DFT results

crystal; symmetry; case; theory; remark; result
ScZr9In2; P4/mmm; neutral zirconium vacancy defect (site 3 of 4), 24-site supercell; DFT (LDA); -; density of states within about 0.4 eV of the Fermi energy 1.160 states/eV per atom
ScCo2; Fd-3m; -; PBEsol+SOC; -; "density of states within about 0.4 eV of the Fermi energy 1.237 states/eV per atom; highest spin moment of any atom 1.042 μ_B; magnitude of the largest atomic orbital magnetic moment 0.070 μ_B"
H2MnPCO6; C2/m; -; r2SCAN+rVV10; -; highest spin moment of any atom 4.434 μ_B
RhGaSe3; P21/m; sheet, 1 layer; DFT (LDA); -; electron affinity 4.96 eV
Pd4Cu3Ga2; -; (10-10) film, about 7 Å thick (on the ordered crystal's own axes), with Mn for the outermost Cu; DFT-HSE06; -; electron work function 4.25 eV
MgHgSi2P4; I-4; -; DFT-PBEsol; -; compression modulus 81 GPa
Na2MnSiSe4; P-4; -; DFT-PBEsol; -; highest spin moment of any atom 4.144 μ_B
UPdSn(10-10) slab; P63/mmc; slab thickness = 17.0 Å; DFT-r2SCAN; -; "density of states within about 0.2 eV of the Fermi energy 0.779 states/eV per atom; electron spin polarization in an energy window around EF 43.70 %; highest spin moment of any atom 2.499 μ_B"
ScMo5; C2/m; -; MACE-MPA-0 (machine-learned potential); -; average volume per atom 16.4 Å^3/atom
CuIn2AsS2; I-4m2; (100) surface, 8.1 Å film; r2SCAN+D3(BJ); -; calculated energy band gap 0.33 eV
AgNCO; R-3; cobalt substitutional on silver, dopant: Co, 16.7%; DFT-HSE06; -; "cell parameter along the c axis 5.653 Å; avg. dopant–NN distance (2 neighbors) 1.987 Å; atomic volume change ΔΩ/Ω0 -4.711 %"
hexagonal YH3O3; P63/m; (0001) surface, 3.5 Å film; vdW-DF3-opt1; doubtful: it includes the strain energy of another functional's geometry; specific surface energy 0.46 J m⁻²
TiW6; R-3m; scandium substitutional on titanium, 1 of 4 replaced; r2SCAN+SOC; doubtful: it includes the strain energy of another functional's geometry; substitution energy 1.19 eV
YCuSTe(010) slab; P21/c; slab thickness = 7.4 Å; HISS+SOC; -; calculated smallest valence-to-conduction band gap at the same k-point 1.746 eV
InP; -; tantalum substitutional on indium, 1 of 16 replaced; MACE-MPA-0 (machine-learned potential); -; substitution energy 0.87 eV
SrBi2O6; P63/mcm; (10-11) surface, 8.8 Å film; DFT-HSE06; -; E_vac − E_VBM 8.41 eV